Calculations on Ca2Al3GaB4O14 (R3) with PBEsol yield an atomic volume of 13 Å³ per atom.
With MACE-MPA-0 (machine-learned potential), we obtain for NbCr6Sn5Ge (P-6m2, no. 187) an atomic volume of 17 Å³ per atom.
Calculations on Sc4Te3SeCl4 (Fmm2, no. 42) with HSE06+D3 yield an atomic volume of 28 Å³ per atom.
With r2SCAN, we obtain for TiV3C2P2 (P3m1, no. 156) an atomic volume of 11 Å³ per atom.